* a single Cu adatom on Cu(111) with W in a quarter of its top layer: transition-state theory on RPBE with PBEsol's prefactor (remark: not checked against measurements; the added element's arrangement is assumed; the prefactor is assumed, and may be tenfold off) rate per path of exchange with a surface atom (25 °C) 370 s⁻¹, rate per path of exchange with a surface atom (100 °C) 33000 s⁻¹, rate per path of exchange with a surface atom (250 °C) 5.6e+06 s⁻¹, rate per path of exchange with a surface atom (400 °C) 9.7e+07 s⁻¹